Computed values

According to DFT (LDA), the Ba-Ca-Zn-Cd compound Ba2Ca8ZnCd in I4/mmm, No. 139 (remark: doubtful: it includes the strain energy of another functional's geometry) has a mixing enthalpy with respect to P4/mmm BaCa4Zn and P4/mmm BaCa4Cd of 3.256 meV per atom.